Simulation summary

With LAK on r2SCAN geometries, we obtain for non-crystalline In-Zn oxide of metal composition In:Zn = 5:1 (defect-free) (remark: such values missed their lab check, which had only other elements; a learned potential made the glass) a per-sample mean magnitude of the ¹¹⁵In nuclear quadrupole coupling constant C_Q, averaged across 7 quenched samples of 201 MHz, a lowest per-sample mean magnitude of the ¹¹⁵In nuclear quadrupole coupling constant C_Q across 7 quenched samples of 186 MHz, a ¹¹⁵In ⟨abs(C_Q)⟩ (max over 7 quenched cells) of 208 MHz and a 1σ spread of the average magnitude of the ¹¹⁵In nuclear quadrupole coupling constant (C_Q) over 7 quenched structures of 8 MHz.